Calculated properties

Task: estimate the r2SCAN+rVV10 with HSE06 band edges result for Cmc21 SrBi2Ta2O9(100) on Pnnm FeP2(101).
Answer: VBO (SrBi2Ta2O9 relative to FeP2) -1.97 eV and CBO (SrBi2Ta2O9 relative to FeP2) 0.149 eV

Task: estimate the r2SCAN+rVV10 with HSE06 band edges result for an orthorhombic antiperovskite Sr3SiO(010)/trigonal silica(10-11) junction, coincidence cell 3.
Answer: VBO (Sr3SiO relative to SiO2) 5.86 eV and CBO (Sr3SiO relative to SiO2) -1.32 eV

Q: What does r2SCAN+rVV10 with HSE06 band edges give for F-43m ScPtSb(110) on F-43m GaSb(110)?
A: The VBO (ScPtSb relative to GaSb) is 0.747 eV and the CBO (ScPtSb relative to GaSb) is 0.909 eV.

Task: estimate the r2SCAN+rVV10 with HSE06 band edges result for P63/mmc WS2(0001) on R-3c Al2O3(0001).
Answer: VBO (WS2 relative to Al2O3) 1.65 eV and CBO (WS2 relative to Al2O3) -5.05 eV

Q: What does r2SCAN+rVV10 with HSE06 band edges give for a tetragonal manganese(II) fluoride (100)/cubic silicon(111) junction?
A: The VBO (MnF2 relative to Si) is -2.00 eV and the CBO (MnF2 relative to Si) is 1.71 eV.

Task: estimate the r2SCAN+rVV10 with HSE06 band edges result for an orthorhombic InGaN2(100) [wurtzite (11-20)]/tetragonal AlGaAs2(001) [zincblende (100)] junction.
Answer: VBO (InGaN2 relative to AlGaAs2) -0.557 eV and CBO (InGaN2 relative to AlGaAs2) -0.713 eV

Task: estimate the r2SCAN+rVV10 with HSE06 band edges result for a rhombohedral RbLaSe2(10-14)/tetragonal InPS4(100) junction.
Answer: VBO (RbLaSe2 relative to InPS4) 2.14 eV and CBO (RbLaSe2 relative to InPS4) 1.55 eV

Q: What does r2SCAN+rVV10 with HSE06 band edges give for a hexagonal boron nitride (0001)/tetragonal copper gallium diselenide (101) junction?
A: The VBO (BN relative to CuGaSe2) is -1.73 eV and the CBO (BN relative to CuGaSe2) is 2.43 eV.

Q: What does r2SCAN+rVV10 with HSE06 band edges give for a cubic carbon(111)/trigonal samarium oxysulfide (0001) junction, coincidence cell 2 (remark: 4f levels left out)?
A: The VBO (C relative to Sm2O2S) is 1.05 eV and the CBO (C relative to Sm2O2S) is 2.42 eV.

Task: estimate the r2SCAN+rVV10 with HSE06 band edges result for a hexagonal cadmium selenide (10-10)/tetragonal Ba2ZnN2(101) junction.
Answer: VBO (CdSe relative to Ba2ZnN2) -0.459 eV and CBO (CdSe relative to Ba2ZnN2) -0.185 eV

Q: What does r2SCAN+rVV10 with HSE06 band edges give for a monoclinic niobium pentoxide (100)/Ruddlesden-Popper Ca3Ti2O7(110) junction?
A: The VBO (Nb2O5 relative to Ca3Ti2O7) is -0.184 eV and the CBO (Nb2O5 relative to Ca3Ti2O7) is -0.110 eV.

Q: What does r2SCAN+rVV10 with HSE06 band edges give for Fm-3m Xe(110) on P2/c YTaO4(11-1), fit 3?
A: The VBO (Xe relative to YTaO4) is 0.147 eV and the CBO (Xe relative to YTaO4) is 1.48 eV.